Bi1 O3 Rb1 (Pm-3m, No. 221), under uniaxial strain of -2.4% in the [110] direction by DFT (PBEsol) → volume 15 Å³/atom